Simulation summary

a-SiO2-coated a-InGaZnO4, Zn atom (bonded to 3 O at 1.90 to 2.07 Å and 1 N at 2.00 Å; bonded to the added N; 1.1 Å into the amorphous InGaZnO4 from the interface) at an O vacancy with added N (charge -1; at the interface) in a stack by HSE06 ΔSCF (remark: atoms' shifts narrowly missed their lab check; one small model of the interface; includes a wider rearrangement of the stack) → Zn 2p BE shift (reference: mean peak position inside the amorphous InGaZnO4, defect absent) -0.48 eV
alpha-aluminum oxide, Zn-Y pair (Zn_{Al}–Y_{Al}), charge -1, atom: Zn with 6 O at 1.91 to 2.24 Å, part of the defect by PBEsol ΔSCF on r2SCAN geometries (remark: such values missed their lab check, which had only other elements) → Zn 2p core-level binding energy shift relative to substitutional Zn on the Al site in charge state -1 0.12 eV
amorphous In-Zn mixed oxide with a molar In-to-Zn ratio of 1:5, Zn atom (with a share of the trapped electrons; neighbours O at 1.97, 2.03 and 2.10 Å; nearest metal Zn at 2.56 Å; 1.56 Å from the defect) at an O vacancy (charge 0; the missing O was bonded to 4 Zn; nearest metals Zn at 1.6 Å, Zn at 1.7 Å, Zn at 1.8 Å, Zn at 2.5 Å and In at 3.0 Å) by r2SCAN ΔSCF (remark: not checked against measurements; a learned potential made the glass; it may ionize in a larger cell) → EB(Zn 2p) − ⟨EB(Zn 2p, defect-free film)⟩ 0.06 eV
amorphous In-Zn mixed oxide with a molar In-to-Zn ratio of 1:3, Zn atom (with a share of the trapped electrons; neighbours O at 2.06 and 2.08 Å; H at 1.60 Å; nearest metal Zn at 2.61 Å; 1.48 Å from the defect) at an O vacancy with one H 2.5 Å away (charge -1; as H on metal; the missing O was bonded to 1 In and 3 Zn; the metals nearest to the vacant site are Zn at 1.5 Å, Zn at 1.7 Å, In at 2.1 Å, Zn at 2.1 Å and Zn at 3.1 Å) by LAK ΔSCF on r2SCAN geometries (remark: not checked against measurements; a learned potential made the glass; it may ionize in a larger cell; metals trap two of the electrons, and in HSE06 such forms are almost never as stable as charge +1; without the cell's charged background, about 0.2 eV higher per unit of positive charge) → EB(Zn 2p) − ⟨EB(Zn 2p, defect-free film)⟩ 0.08 eV
amorphous Ga-Zn mixed oxide with a molar Ga-to-Zn ratio of 1:2, Zn atom (neighbours O at 1.92, 1.95 and 2.06 Å; H at 1.59 Å; nearest metal Zn at 2.82 Å; 1.59 Å from the defect) at interstitial H (charge -1; as H on metal; nearest metals Zn at 1.6 Å, Zn at 1.7 Å, Ga at 2.5 Å, Zn at 2.9 Å and Zn at 2.9 Å) by HSE06 ΔSCF on r2SCAN geometries (remark: not checked against measurements; a learned potential made the glass; usually not the lowest form at this charge; includes a lasting rearrangement of the glass; without the cell's charged background, about 0.2 eV higher per unit of positive charge) → EB(Zn 2p) − ⟨EB(Zn 2p, defect-free film)⟩ -0.24 eV
amorphous Ga-Zn mixed oxide with a molar Ga-to-Zn ratio of 1:5, Zn atom (with a share of the trapped electrons; neighbours O at 1.98, 2.04 and 2.09 Å; nearest metal Zn at 2.44 Å; 2.46 Å from the defect) at interstitial H (charge -1; as a hydroxyl; nearest metals Zn at 2.4 Å, Zn at 2.5 Å, Zn at 2.5 Å, Zn at 2.8 Å and Zn at 3.1 Å) by LAK ΔSCF on r2SCAN geometries (remark: not checked against measurements; a learned potential made the glass; it may ionize in a larger cell; metals trap two of the electrons, and in HSE06 such forms are almost never as stable as charge +1; without the cell's charged background, about 0.2 eV higher per unit of positive charge) → EB(Zn 2p) − ⟨EB(Zn 2p, defect-free film)⟩ -0.57 eV
amorphous In-Ga-Zn oxide (In:Ga:Zn = 1:3:2), Zn atom (neighbours O at 1.95, 2.01 and 2.08 Å; H at 1.63 Å; nearest metal Zn at 2.64 Å; 1.63 Å from the defect) at an O vacancy holding one H (charge +1; as H on metal; the missing O was bonded to 1 Ga and 3 Zn; nearest metals Zn at 1.9 Å, Zn at 1.9 Å, Ga at 2.4 Å, Zn at 3.0 Å and Ga at 3.4 Å) by r2SCAN ΔSCF (remark: not checked against measurements; a learned potential made the glass; without the cell's charged background, about 0.2 eV higher per unit of positive charge) → EB(Zn 2p) − ⟨EB(Zn 2p, defect-free film)⟩ 0.58 eV
amorphous indium gallium zinc oxide with an atomic ratio of In:Ga:Zn = 5:1:6, Zn atom (neighbours O at 1.88, 1.90 and 2.13 Å; H at 1.63 Å; nearest metal Zn at 2.78 Å; 1.63 Å from the defect) at an O vacancy holding one H (charge -1; as H on metal; the missing O was bonded to 1 In and 2 Zn; nearest metals Zn at 1.9 Å, Zn at 2.0 Å, In at 2.4 Å, In at 2.7 Å and Zn at 2.8 Å) by HSE06 ΔSCF on r2SCAN geometries (remark: not checked against measurements; a learned potential made the glass; metals trap two of the electrons, and in HSE06 such forms are almost never as stable as charge +1; without the cell's charged background, about 0.2 eV higher per unit of positive charge) → EB(Zn 2p) − ⟨EB(Zn 2p, defect-free film)⟩ 0.34 eV
amorphous indium gallium zinc oxide with an atomic ratio of In:Ga:Zn = 1:1:2, Zn atom (neighbours O at 1.87, 1.87 and 1.92 Å; nearest metal Zn at 2.83 Å; 2.45 Å from the defect) at an O vacancy (charge +2; the missing O was bonded to 2 In, 1 Ga and 1 Zn; nearest metals In at 2.3 Å, Zn at 2.5 Å, Ga at 2.8 Å, In at 2.8 Å and Ga at 3.0 Å) by LAK ΔSCF on r2SCAN geometries (remark: not checked against measurements; a learned potential made the glass; without the cell's charged background, about 0.2 eV higher per unit of positive charge) → EB(Zn 2p) − ⟨EB(Zn 2p, defect-free film)⟩ 1.00 eV
amorphous indium gallium zinc oxide with an atomic ratio of In:Ga:Zn = 1:1:4, Zn atom (neighbours O at 2.07, 2.10, 2.13 and 2.27 Å; H at 1.67 Å; nearest metal In at 2.80 Å; 1.67 Å from the defect) at an O vacancy with one H 4.2 Å away (charge -1; as H on metal; the missing O was bonded to 1 In and 3 Zn; the metals nearest to the vacant site are Ga at 1.5 Å, In at 1.8 Å, Zn at 2.5 Å, Zn at 2.6 Å and Zn at 3.3 Å) by r2SCAN ΔSCF (remark: not checked against measurements; a learned potential made the glass; metals trap two of the electrons, and in HSE06 such forms are almost never as stable as charge +1; without the cell's charged background, about 0.2 eV higher per unit of positive charge) → EB(Zn 2p) − ⟨EB(Zn 2p, defect-free film)⟩ 0.35 eV
amorphous In-Ga-Zn oxide (In:Ga:Zn = 3:2:1), Zn atom (neighbours O at 1.94, 1.97, 2.02 and 2.08 Å; nearest metal In at 3.00 Å; 2.35 Å from the defect) at an O vacancy (charge +2; the missing O was bonded to 1 Ga and 3 Zn; nearest metals Zn at 2.4 Å, Zn at 2.5 Å, Zn at 2.6 Å, Ga at 2.7 Å and In at 3.1 Å) by LAK ΔSCF on r2SCAN geometries (remark: not checked against measurements; a learned potential made the glass; without the cell's charged background, about 0.2 eV higher per unit of positive charge) → EB(Zn 2p) − ⟨EB(Zn 2p, defect-free film)⟩ 0.22 eV
amorphous indium gallium zinc oxide with an atomic ratio of In:Ga:Zn = 4:1:1, Zn atom (neighbours O at 1.93, 1.95 and 2.07 Å; H at 1.68 Å; nearest metal Ga at 3.03 Å; 1.68 Å from the defect) at an O vacancy holding one H (charge -1; as H on metal; the missing O was bonded to 2 In, 1 Ga and 1 Zn; nearest metals In at 1.7 Å, Ga at 1.8 Å, Zn at 2.3 Å, In at 2.5 Å and Zn at 3.8 Å) by r2SCAN ΔSCF (remark: not checked against measurements; a learned potential made the glass; metals trap two of the electrons, and in HSE06 such forms are almost never as stable as charge +1; without the cell's charged background, about 0.2 eV higher per unit of positive charge) → EB(Zn 2p) − ⟨EB(Zn 2p, defect-free film)⟩ -0.31 eV
amorphous indium gallium zinc oxide with an atomic ratio of In:Ga:Zn = 2:1:1, metal with a share of the trapped electrons at an O vacancy (charge 0) by LAK ΔSCF on r2SCAN geometries (remark: not checked against measurements; a learned potential made the glass; some sites may ionize in a larger cell) → site-averaged Zn 2p CLS (6 Zn sites, site BE minus mean Zn BE in the defect-free film) 0.09 eV, Zn 2p binding energy minus its mean value in the defect-free film (minimum over 6 Zn sites) -0.38 eV, highest zinc 2p binding-energy shift among the 6 sites occupied by zinc, with that element's mean in the defect-free film taken as zero 0.48 eV, Zn 2p ΔBE spread (1σ over the 6 selected sites that are Zn) 0.37 eV
amorphous In-Ga-Zn oxide (In:Ga:Zn = 1:3:6), Zn atom (with a share of the trapped electrons; neighbours O at 1.99, 2.05 and 2.05 Å; nearest metal Zn at 2.51 Å; 4.37 Å from the defect) at interstitial H (charge -1; as a hydroxyl; nearest metals Zn at 2.5 Å, Ga at 2.5 Å, Zn at 2.5 Å, Ga at 2.7 Å and Zn at 3.0 Å) by r2SCAN ΔSCF (remark: not checked against measurements; a learned potential made the glass; metals trap two of the electrons, and in HSE06 such forms are almost never as stable as charge +1; includes a lasting rearrangement of the glass; without the cell's charged background, about 0.2 eV higher per unit of positive charge) → EB(Zn 2p) − ⟨EB(Zn 2p, defect-free film)⟩ -0.01 eV
amorphous In-Zn mixed oxide with a molar In-to-Zn ratio of 1:2, Zn atom (with a share of the trapped electrons; neighbours O at 1.98, 2.02 and 2.06 Å; nearest metal In at 2.71 Å; 1.79 Å from the defect) at an O vacancy with one H 3.9 Å away (charge -1; as H on metal; the missing O was bonded to 1 In and 3 Zn; the metals nearest to the vacant site are In at 1.7 Å, Zn at 1.8 Å, In at 2.4 Å, In at 2.5 Å and Zn at 3.2 Å) by HSE06 ΔSCF on r2SCAN geometries (remark: not checked against measurements; a learned potential made the glass; it may ionize in a larger cell; metals trap two of the electrons, and in HSE06 such forms are almost never as stable as charge +1; includes a lasting rearrangement of the glass; without the cell's charged background, about 0.2 eV higher per unit of positive charge) → EB(Zn 2p) − ⟨EB(Zn 2p, defect-free film)⟩ 0.13 eV
amorphous In-Ga-Zn oxide (In:Ga:Zn = 5:1:3), Zn atom (neighbours O at 1.99, 2.07, 2.21 and 2.22 Å; H at 1.67 Å; nearest metal Zn at 3.06 Å; 1.67 Å from the defect) at an O vacancy holding one H (charge -1; as H on metal; the missing O was bonded to 2 In, 1 Ga and 1 Zn; nearest metals Ga at 1.8 Å, In at 2.1 Å, In at 2.2 Å, Zn at 2.2 Å and In at 3.5 Å) by HSE06 ΔSCF on r2SCAN geometries (remark: not checked against measurements; a learned potential made the glass; it may ionize in a larger cell; metals trap two of the electrons, and in HSE06 such forms are almost never as stable as charge +1; without the cell's charged background, about 0.2 eV higher per unit of positive charge) → EB(Zn 2p) − ⟨EB(Zn 2p, defect-free film)⟩ -0.36 eV
amorphous indium gallium zinc oxide with an atomic ratio of In:Ga:Zn = 1:4:1, Zn atom (neighbours O at 1.93, 1.99, 2.14 and 2.32 Å; H at 1.65 Å; nearest metal Zn at 2.65 Å; 1.65 Å from the defect) at interstitial H (charge -1; as H on metal; nearest metals Zn at 1.7 Å, Zn at 1.7 Å, Ga at 2.6 Å, Ga at 3.1 Å and In at 3.3 Å) by LAK ΔSCF on r2SCAN geometries (remark: not checked against measurements; a learned potential made the glass; usually not the lowest form at this charge; without the cell's charged background, about 0.2 eV higher per unit of positive charge) → EB(Zn 2p) − ⟨EB(Zn 2p, defect-free film)⟩ -0.09 eV
amorphous Ga-Zn oxide (Ga:Zn = 1:1), Zn atom (neighbours O at 1.87, 1.95, 1.97 and 2.45 Å; nearest metal Zn at 2.74 Å; 2.5 Å from the defect) at an O vacancy (charge +2; the missing O was bonded to 4 Zn; nearest metals Zn at 2.3 Å, Zn at 2.5 Å, Zn at 2.7 Å, Zn at 2.7 Å and Ga at 3.3 Å) by LAK ΔSCF on r2SCAN geometries (remark: not checked against measurements; a learned potential made the glass; without the cell's charged background, about 0.2 eV higher per unit of positive charge) → EB(Zn 2p) − ⟨EB(Zn 2p, defect-free film)⟩ 0.66 eV
amorphous indium gallium zinc oxide with an atomic ratio of In:Ga:Zn = 2:1:2, Zn atom (neighbours O at 1.84, 1.89 and 1.98 Å; nearest metal In at 3.09 Å; 2.76 Å from the defect) at an O vacancy (charge +2; the missing O was bonded to 2 In and 1 Zn; nearest metals In at 2.3 Å, Zn at 2.6 Å, Zn at 2.8 Å, In at 2.9 Å and Zn at 3.2 Å) by HSE06 ΔSCF on r2SCAN geometries (remark: not checked against measurements; a learned potential made the glass; without the cell's charged background, about 0.2 eV higher per unit of positive charge) → EB(Zn 2p) − ⟨EB(Zn 2p, defect-free film)⟩ 1.03 eV
amorphous Ga-Zn mixed oxide with a molar Ga-to-Zn ratio of 2:1, Zn atom (with a share of the trapped electrons; neighbours O at 1.95, 1.96 and 2.04 Å; nearest metal Ga at 2.33 Å; 3.9 Å from the defect) at interstitial H (charge -1; as a hydroxyl; nearest metals Zn at 2.3 Å, Ga at 2.4 Å, Zn at 2.9 Å, Ga at 2.9 Å and Ga at 3.1 Å) by r2SCAN ΔSCF (remark: not checked against measurements; a learned potential made the glass; metals trap two of the electrons; includes a lasting rearrangement of the glass; without the cell's charged background, about 0.2 eV higher per unit of positive charge) → EB(Zn 2p) − ⟨EB(Zn 2p, defect-free film)⟩ -0.75 eV
bixbyite indium(III) oxide, Zn-Zn pair (Zn_{In}–Zn_{In}), charge 0, on the In site with 6 O at 2.13 to 2.23 Å, atom: Zn with 6 O at 2.02 to 2.33 Å, part of the defect by HSE06 ΔSCF on r2SCAN geometries (remark: such values missed their lab check, which had only other elements) → Zn 2p core-level binding energy shift relative to substitutional Zn on the In site in charge state -1 0.53 eV
a-InGaZnO4 (cooling rate 3 K/ps), Zn atom (with a share of the trapped electrons; neighbours O at 1.98, 2.01 and 2.08 Å; nearest metal Ga at 2.50 Å; 1.42 Å from the defect) at an O vacancy with one H 2.4 Å away (charge -1; as H on metal; the missing O was bonded to 2 Ga and 1 Zn; the metals nearest to the vacant site are Zn at 1.4 Å, Ga at 1.4 Å, Ga at 2.0 Å, Zn at 3.4 Å and Zn at 3.7 Å) by HSE06 ΔSCF on r2SCAN geometries (remark: not checked against measurements; a learned potential made the glass; it may ionize in a larger cell; metals trap two of the electrons, and in HSE06 such forms are almost never as stable as charge +1; without the cell's charged background, about 0.2 eV higher per unit of positive charge) → EB(Zn 2p) − ⟨EB(Zn 2p, defect-free film)⟩ -0.42 eV
amorphous In-Ga-Zn oxide (In:Ga:Zn = 3:1:1), Zn atom (with a share of the trapped electrons; neighbours O at 2.07, 2.18, 2.26 and 2.38 Å; nearest metal In at 2.68 Å; 5.28 Å from the defect) at interstitial H (charge -1; as a hydroxyl; nearest metals In at 2.3 Å, Zn at 2.3 Å, Zn at 2.6 Å, In at 2.7 Å and In at 2.8 Å) by HSE06 ΔSCF on r2SCAN geometries (remark: not checked against measurements; a learned potential made the glass; it may ionize in a larger cell; metals trap two of the electrons, and in HSE06 such forms are almost never as stable as charge +1; without the cell's charged background, about 0.2 eV higher per unit of positive charge) → EB(Zn 2p) − ⟨EB(Zn 2p, defect-free film)⟩ 0.00 eV
amorphous In-Ga-Zn oxide (In:Ga:Zn = 2:3:1), Zn atom (neighbours O at 1.96, 2.03, 2.03 and 2.09 Å; nearest metal Zn at 2.71 Å; 3.99 Å from the defect) at an O vacancy (charge +2; the missing O was bonded to 1 In and 2 Ga; nearest metals In at 2.0 Å, Ga at 2.3 Å, Ga at 2.5 Å, Ga at 3.5 Å and Ga at 3.7 Å) by r2SCAN ΔSCF (remark: not checked against measurements; a learned potential made the glass; includes a lasting rearrangement of the glass; without the cell's charged background, about 0.2 eV higher per unit of positive charge) → EB(Zn 2p) − ⟨EB(Zn 2p, defect-free film)⟩ 0.90 eV
2H-aluminum nitride, Zn-Ga pair (Zn_{Al}–Ga_{Al}), charge -1, atom: Zn with 4 N at 2.01 to 2.03 Å, part of the defect by HSE06 ΔSCF on r2SCAN geometries (remark: such values missed their lab check, which had only other elements) → Zn 2p core-level binding energy shift relative to substitutional Zn on the Al site in charge state -1 -0.01 eV
amorphous indium gallium zinc oxide with an atomic ratio of In:Ga:Zn = 2:1:3, Zn atom (neighbours O at 1.93, 1.94, 1.98 and 2.43 Å; nearest metal Zn at 2.92 Å; 3.85 Å from the defect) at an O vacancy (charge +2; the missing O was bonded to 3 In and 1 Zn; nearest metals Zn at 2.1 Å, In at 2.2 Å, In at 2.4 Å, In at 2.6 Å and In at 3.5 Å) by HSE06 ΔSCF on r2SCAN geometries (remark: not checked against measurements; a learned potential made the glass; includes a lasting rearrangement of the glass; without the cell's charged background, about 0.2 eV higher per unit of positive charge) → EB(Zn 2p) − ⟨EB(Zn 2p, defect-free film)⟩ 0.39 eV
zinc blende ZnSe (F-43m), Se vacancy defect, charge +2, atom: Zn with 3 Se at 2.37 Å, 3.1 Å from the defect by r2SCAN ΔSCF (remark: such values missed their lab check, which had only other elements) → Zn 2p core-level shift relative to the perfect crystal 1.20 eV, Zn 2p initial-state CLS vs. defect-free bulk 1.15 eV, core-hole screening component of the zinc 2p XPS chemical shift vs. the defect-free crystal 0.05 eV
zinc blende ZnS (F-43m), vacancy-Na pair (Vac_{S}–Na_{Zn}), charge -1, atom: Zn with 3 S at 2.36 to 2.45 Å, 2 Zn at 3.00 Å and 1 Na at 3.15 Å, 1.9 Å from the defect by PBEsol ΔSCF on r2SCAN geometries (remark: such values missed their lab check, which had only other elements) → Zn 2p core-level shift relative to the perfect crystal -0.27 eV
amorphous indium gallium zinc oxide with an atomic ratio of In:Ga:Zn = 3:1:2, Zn atom (neighbours O at 1.96, 1.96 and 1.97 Å; H at 1.62 Å; nearest metal Ga at 2.91 Å; 1.62 Å from the defect) at an O vacancy holding two H (charge 0; as two H on metals; the missing O was bonded to 1 In and 2 Zn; nearest metals Zn at 2.0 Å, In at 2.0 Å, Zn at 2.3 Å, In at 3.2 Å and Ga at 3.5 Å) by LAK ΔSCF on r2SCAN geometries (remark: not checked against measurements; a learned potential made the glass) → EB(Zn 2p) − ⟨EB(Zn 2p, defect-free film)⟩ -0.04 eV
amorphous HfO2 on amorphous InGaZn4O7, Zn atom (bonded to 4 O at 1.86 to 2.18 Å; 2.7 Å from the defect's centre; 2.6 Å into the amorphous InGaZn4O7 from the interface) at an O vacancy (charge +2; 2.7 Å into the amorphous InGaZn4O7 from the interface) in a stack by r2SCAN ΔSCF on HSE06 geometries (remark: atoms' shifts narrowly missed their lab check; one small model of the interface; includes a wider rearrangement of the stack) → Zn 2p BE shift (reference: mean peak position inside the amorphous InGaZn4O7, defect absent) 0.39 eV
amorphous indium gallium zinc oxide with an atomic ratio of In:Ga:Zn = 10:1:1, Zn atom (neighbours O at 1.96, 2.04, 2.08, 2.22 and 2.26 Å; nearest metal In at 2.99 Å; 1.74 Å from the defect) at an O vacancy (charge +2; the missing O was bonded to 2 In and 1 Zn; nearest metals Zn at 1.7 Å, In at 2.5 Å, In at 2.6 Å, In at 3.4 Å and In at 3.5 Å) by LAK ΔSCF on r2SCAN geometries (remark: not checked against measurements; a learned potential made the glass; without the cell's charged background, about 0.2 eV higher per unit of positive charge) → EB(Zn 2p) − ⟨EB(Zn 2p, defect-free film)⟩ 0.67 eV